Computed values

| Crystal | Space group | Functional | Result |
|---|---|---|---|
| C2CoNi4RuZn2 | I4/mmm | hybrid DFT (HSE06) | electronic density of states near the Fermi level (within about 0.2 eV) 0.273 states/eV per atom; GH 104.0 GPa; Hill Young's modulus EH 270.6 GPa; elastic tensor component C11 317.1 GPa; elastic tensor component C12 190.0 GPa; elastic tensor component C13 129.4 GPa |
| Na2ZnSiTe4 | I-4 | hybrid DFT (HSE06) | mass density 4.055 g/cm3; mean nearest-neighbour (NN) spacing 2.686 Å; lattice constant a 7.110 Å; c lattice constant 10.53 Å; avg. NN distance at the Si site (4 neighbors) 2.512 Å |
| Fe2Mg4NiRhSb4 | I222 | PET-OMat-S (machine-learned potential) | GH 31.57 GPa; Hill Young's modulus EH 81.80 GPa; VRH Poisson's ratio 0.296; longitudinal sound velocity vl (polycrystalline) 4.168 km s⁻¹; transverse elastic wave velocity in the polycrystal 2.245 km s⁻¹; Debye characteristic temperature from elastic data 279.9 K |
| As3MoPW | Cm | PET-OMat-S (machine-learned potential) | GH 81.33 GPa; Hill Young's modulus EH 204.3 GPa; VRH Poisson's ratio 0.256; longitudinal sound velocity vl (polycrystalline) 5.267 km s⁻¹; transverse elastic wave velocity in the polycrystal 3.016 km s⁻¹; Debye characteristic temperature from elastic data 391.2 K |